{"compound": "OH-terminated amorphous Ta2O5 (4.7 OH nm⁻²)", "system": "surface Ta atom (bonded to 5 O, and to O of the adsorbate; 1.9 Å below the adsorbate-free surface's top heavy atom) beside intact adsorbed EtOH, adsorption density 0.79 nm⁻²", "method": "PBEsol ΔSCF on r2SCAN+rVV10 geometries", "remark": "its lab check passed, but had no case like this; one small patch, and a learned potential made the glass; the surface is metastable, as it has a lower form; less sure for a transition metal in a compound", "EB(Ta 4f7/2) − EB(substrate Ta 4f7/2) [eV]": 0.33}